Simulation summary

| crystal | symmetry | functional | NN Pd–O separation [Å] | NN La–O separation [Å] | NN Cs–O separation [Å] |
|---|---|---|---|---|---|
| monoclinic CsLaPdO3 | #12 | r2SCAN | 2.02 | 2.42 | 2.93 |